| Formula | System | Method | Remark | Result |
|---|---|---|---|---|
| S/Si(100), coverage 0.8 S nm⁻², adsorbed on the clean p(2×2) buckled-dimer reconstruction | reaction 1/2 S2(g) → S(surface), 1.18 nm² slab cell | r2SCAN+rVV10 | this method missed its lab check on metals | avg. reaction energy, zero to current coverage -2.55 eV |
| H-passivated Ge(111), one H per top Ge, with 14.4 nm⁻² O added by adsorption | reaction 1/2 O2(g) → O(surface), 1.25 nm² slab cell | r2SCAN+rVV10 | this method missed its lab check on metals; a rebuilt layer, which a real surface needn't reach | avg. reaction energy, zero to current coverage -2.57 eV; mean reaction energy between 7.2 nm⁻² and this coverage -2.55 eV |
| F-covered Ag(100) at a coverage of 6.0 F atoms/nm², starting from the clean surface | reaction 1/2 F2(g) → F(surface), 1.33 nm² slab cell | r2SCAN+rVV10 | this method missed its lab check | avg. reaction energy, zero to current coverage -2.99 eV; mean reaction energy between 3.0 nm⁻² and this coverage -2.93 eV |
| H-covered Nb(110) at a coverage of 4.3 H atoms/nm², starting from the clean surface | reaction 1/2 H2(g) → H(surface), 0.92 nm² slab cell | RPBE//r2SCAN+rVV10 | r2SCAN+rVV10 missed its lab check | avg. reaction energy, zero to current coverage -0.83 eV; mean reaction energy between 3.3 nm⁻² and this coverage -0.84 eV |
| I-covered Al(100) at a coverage of 6.3 I atoms/nm², starting from the clean surface | reaction 1/2 I2(g) → I(surface), 1.27 nm² slab cell | RPBE//r2SCAN+rVV10 | r2SCAN+rVV10 missed its lab check; a rebuilt layer, which a real surface needn't reach | avg. reaction energy, zero to current coverage -1.08 eV; mean reaction energy between 3.1 nm⁻² and this coverage -1.02 eV |
| initially bare Mo(100), after adsorbing 15.2 H per nm² | reaction H(g) → H(surface), 0.79 nm² cell | RPBE//r2SCAN+rVV10 | r2SCAN+rVV10 missed its lab check; r2SCAN+rVV10's magnetism here may be an artefact | avg. reaction energy, zero to current coverage -2.76 eV |
| GaN(0001), with NH2 on three in four of the top Ga atoms and NH3 on the rest, after adsorbing 1.0 HF per nm² | reaction HF(g) → HF(surface, split or whole), 1.05 nm² cell | (RPA+rSE)@PBEsol//r2SCAN+rVV10 | not checked against measurements; the polar slab has an unscreened field | avg. reaction energy, zero to current coverage -1.64 eV |
| O-covered Au(111) at a coverage of 3.4 O atoms/nm², starting from the clean surface | reaction H2O(g) → O(surface) + H2(g), 0.87 nm² slab cell | RPBE//r2SCAN+rVV10 | r2SCAN+rVV10 missed its lab check; a rebuilt layer, which a real surface needn't reach | avg. reaction energy, zero to current coverage 2.62 eV |
| Br-substituted hydroxylated hexagonal La₂O₃(0001) (rearranged OH termination, 5.0 OH replaced per nm²) | reaction OH(surface) + HBr(g) → Br(surface) + H2O(g), 1.20 nm² slab cell | HSE06//r2SCAN+rVV10 | not checked against measurements; a rebuilt layer, which a real surface needn't reach | avg. reaction energy, zero to current coverage -0.97 eV; mean reaction energy between 2.5 nm⁻² and this coverage -0.67 eV |
| tetragonal SrTiO₃(001), SrO-ended, hydroxylated and restructured, bearing OH bridged between two Sr as well as lattice OH, with 5.0 HF nm⁻² adsorbed | reaction HF(g) → HF(surface, split or whole), 1.21 nm² slab cell | RPBE//r2SCAN+rVV10 | not checked against measurements; a rebuilt layer, which a real surface needn't reach | avg. reaction energy, zero to current coverage -1.23 eV; mean reaction energy between 3.3 nm⁻² and this coverage -1.20 eV |
| 4H-SiC(0001̄) with one H on each top C atom, after adsorbing 1.0 HF per nm² | reaction HF(g) → HF(surface, split or whole), 0.98 nm² slab cell | HSE06//r2SCAN+rVV10 | r2SCAN+rVV10 missed its lab check on metals; a rebuilt layer, which a real surface needn't reach; on the hexagonally stacked one of this polytype's two terraces | avg. reaction energy, zero to current coverage -0.67 eV |
| initially bare rutile SnO2(110), after adsorbing 4.7 HBr per nm² | reaction HBr(g) → HBr(surface, split or whole), 1.29 nm² cell | r2SCAN+rVV10 | not checked against measurements; sensitive to the slab's thickness | avg. reaction energy, zero to current coverage -2.16 eV; mean reaction energy between 3.1 nm⁻² and this coverage -1.53 eV |
| S-covered W(110) at a coverage of 14.2 S atoms/nm², starting from the clean surface | reaction S(g) → S(surface), 0.85 nm² slab cell | rev-vdW-DF2//r2SCAN+rVV10 | r2SCAN+rVV10 missed its lab check; a rebuilt layer, which a real surface needn't reach | avg. reaction energy, zero to current coverage -5.00 eV |
| initially bare α-quartz SiO2(0001), closed by siloxane bridges, after replacing 3.5 O per nm² by S | reaction O(surface) + H2S(g) → S(surface) + H2O(g), 1.44 nm² slab cell | r2SCAN+rVV10 | not checked against measurements | avg. reaction energy, zero to current coverage 1.43 eV; mean reaction energy between 2.8 nm⁻² and this coverage 1.28 eV |
| S/ZrN(100) with 1.2 S atoms nm⁻² adsorbed on the originally clean surface | reaction S(g) → S(surface), 0.84 nm² slab cell | rev-vdW-DF2//r2SCAN+rVV10 | not checked against measurements | avg. reaction energy, zero to current coverage -4.75 eV |
| initially bare InP(110), after adsorbing 5.4 Br per nm² | reaction 1/2 Br2(g) → Br(surface), 1.47 nm² cell | RPBE//r2SCAN+rVV10 | r2SCAN+rVV10 missed its lab check on metals; a rebuilt layer, which a real surface needn't reach | avg. reaction energy, zero to current coverage -1.23 eV; mean reaction energy between 4.1 nm⁻² and this coverage -1.02 eV |